First-principles data

[LAK on r2SCAN geometries] amorphous InGaZnO4, Zn atom (bonded to 5 O at 1.91 to 2.34 Å), defect-free, quenched sample 6 (remark: such values missed their lab check; a learned potential made the glass): quadrupole coupling C_Q of ⁶⁷Zn = 29.5 MHz